Calculated properties

r2SCAN meta-GGA run on amorphous indium gallium zinc oxide with an atomic ratio of In:Ga:Zn = 10:1:1, H atom (of a hydroxyl; nearest O at 0.971 and 1.96 Å; its O has In at 2.20 Å (which has 5 O), In at 2.22 Å (6 O), In at 2.25 Å (5 O)) at interstitial H (charge -1; as a hydroxyl; nearest metals In at 2.4 Å, In at 2.5 Å, In at 2.5 Å, In at 2.6 Å and In at 3.1 Å) (remark: such values missed their lab check, which had only other elements; a learned potential made the glass; it may ionize in a larger cell; metals trap two of the electrons, and in HSE06 such forms are almost never as stable as charge +1; includes a lasting rearrangement of the glass) finished: quadrupole coupling C_Q of ²H = 0.276 MHz, field-gradient asymmetry η = 0.04
ωB97X-D3(BJ) run on the reactant complex of the gas-phase oxidative addition Ru(CO)4 + CH3CH2I → Ru(C2H5)I(CO)4, singlet finished: C-I distance (bond that the reaction breaks) = 2.14 Å, C-I Mayer bond order (bond that the reaction breaks) = 0.99, Ru-C distance (bond that the reaction forms) = 3.80 Å, Ru-C Mayer bond order (bond that the reaction forms) = 0.00, Ru-I distance (bond that the reaction forms) = 2.68 Å, Ru-I Mayer bond order (bond that the reaction forms) = 0.66
r²SCAN+rVV10 run on Al(111)-supported Au2 cluster, lowest heaped or upright form finished: shortest Au-Au distance within the cluster = 2.52 Å, shortest distance to a surface Al atom = 2.48 Å, net Hirshfeld spin moment on the cluster = 0.0 μB, adhesion energy against the free cluster frozen in this shape (positive if bound) = 3.50 eV
rev-vdW-DF2 run on Cu(hfac) adsorbed on Al-terminated θ-CuAl2(001), hfac: hexafluoroacetylacetonate finished: net Bader charge on the adsorbate = -3.53 e, work function change on adsorption (one adsorbate per 1.83 nm²) = 0.47 eV, highest harmonic wavenumber of the adsorbate = 3008 cm-1
transition-state theory on rev-vdW-DF2//r²SCAN+rVV10 run on a-Al2O3 with a surface OH coverage of 7.2 per nm², reaction O-H* + AlMe3 → O-AlMe2* + CH4 (AlMe3 = trimethylaluminium) at a full inhibitor layer of (dimethylamino)trimethylsilane (bound by SiMe3(NMe2) + H* → SiC3H9* + C2H7N; 2.7 per nm²), 1.11 nm² cell, gas at 10 Pa (remark: not checked against measurements; one patch of a glass that a learned potential made; the slab has a lower form; with estimated vibrations) finished: log10 of the net rate per site in s⁻¹, ignoring competing reactions (150 °C) = -0.4, log10 of the net rate per site in s⁻¹, ignoring competing reactions (250 °C) = -0.8, log10 of the net rate per site in s⁻¹, ignoring competing reactions (350 °C) = -1.0
CCSD(T)//ωB97X-D3(BJ) run on gas-phase ion-pair formation e⁻ + AlMe(OH) → Al(OH)⁺ + CH3⁻ + e⁻ (remark: not checked against measurements) finished: thermochemical threshold energy at 0 K = 10.28 eV
DD-PBE0 run on O-vacancy defect in an a-In-Zn-O film composition of In:Zn = 1:3 (atomic), 153-atom sample no. 4, Fermi level at the conduction band minimum, against ½O2 (remark: a learned potential made the glass; not checked against measurements) finished: lowest formation energy plus long-range migration barrier (charge +2) = 3.89 eV
r2SCAN meta-GGA run on niobium monosulfide [P-6m2] (remark: not checked against measurements) finished: share of the Fermi surface area (open sheets) = 81 %, share of the Fermi surface area (closed electron pockets) = 19 %
RPBE//r²SCAN+rVV10 run on adsorbate-free Ir(111), reaction Et* + H* → C2H6 (ligand's removal by adsorbed hydrogen; following C2H6 → Et* + H*), 1.02 nm² cell (remark: not checked against measurements) finished: activation barrier = 0.58 eV, reverse barrier (from the adsorbed products) = 0.88 eV
r2SCAN meta-GGA run on silicon [Fd-3m], ordered alloy with Zn substituting for 1 of 16 Si atoms, neutral Si15Zn cell of symmetry F-43m, in shear on (111) along [11-2], other stresses relaxed finished: strain normal to the plane (at 1.4% shear strain) = 0.0 %, strain normal to the plane (at 3.5% shear strain) = 0.0 %, strain normal to the plane (at 7% shear strain) = -0.1 %, strain normal to the plane (at 10.5% shear strain) = -0.2 %, strain normal to the plane (at 14% shear strain) = -0.3 %, strain normal to the plane (at 17.5% shear strain) = -0.4 %
transition-state theory on rev-vdW-DF2//r²SCAN+rVV10 run on bare W(110), CF3COOH adsorbed, 1.13 nm² cell, gas at 10 Pa (remark: this method missed its lab check on desorption) finished: log10 of the equilibrium fractional coverage by the intact molecule, ignoring reactions (250 °C) = 0.0
r2SCAN meta-GGA run on dimolybdenum carbide [Pbcn], migration of the H interstitial, at the highest saddle for diffusion in three dimensions, H next to 4 Mo and 3 C finished: Bader charge of H = -0.40 e, Bader volume of H = 3.2 Å³
ωB97M-V//ωB97X-D3(BJ) run on removal of one oxygen atom from an isolated NiOF molecule to leave NiF (remark: not checked against measurements; unsure, as CCSD(T) disagrees) finished: bond dissociation energy at 0 K = 3.67 eV
CCSD(T)//ωB97X-D3(BJ) run on Br⁻ + PdO⁺ ion-pair channel of gas-phase PdOBr under electron impact (remark: not checked against measurements) finished: thermochemical threshold energy at 0 K = 8.16 eV
optB88-vdW//r²SCAN+rVV10 run on a-SiO2 with a surface OH coverage of 4.1 per nm², bis(ethylcyclopentadienyl)ruthenium adsorbed on a full inhibitor layer of acetylacetone (enol) (bound by Hacac → C5H7O2* + H*; 0.7 per nm²), 1.45 nm² cell (remark: not checked against measurements; one patch of a glass that a learned potential made; the slab has a lower form) finished: molecular adsorption energy (negative if bound) = -1.35 eV
transition-state theory on r²SCAN+rVV10 run on clean molybdenum (110) surface, reaction MoO2Cl2 → MoO2Cl* + Cl* at a full inhibitor layer of trimethoxy(phenyl)silane (bound by SiPh(OMe)3 → SiC9H13O3* + ½ H2; 1.3 per nm²), 1.54 nm² cell, gas at 10 Pa (remark: not checked against measurements; an unconfirmed saddle; with estimated vibrations) finished: Arrhenius activation energy of the reaction from the adsorbed state (400 °C) = 0.27 eV, log10 of the prefactor of the reaction from the adsorbed state in s⁻¹ (400 °C) = 13.2, log10 of the rate constant of the reaction from the adsorbed state in s⁻¹ (400 °C) = 11.2, log10 of the reverse rate constant in s⁻¹ (400 °C) = 8.0, log10 of the forward rate per site in s⁻¹, ignoring the reverse reaction (400 °C) = 4.2